Q: What does PBEsol on HSE06 geometries give for interstitial N in monoclinic HfO2 (P21/c) (charge +2, spin 1/2, about C1 symmetry, nucleus: Hf with 7 O at 2.03 to 2.43 Å, 3.28 Å from the atom with the most spin) (remark: the isotropic part lacks core polarization)?
A: The ¹⁷⁷Hf Fermi contact hyperfine interaction is 13.4 MHz and the ¹⁷⁷Hf anisotropic hyperfine parameter b (A∥ = a + 2b) is 1.45 MHz.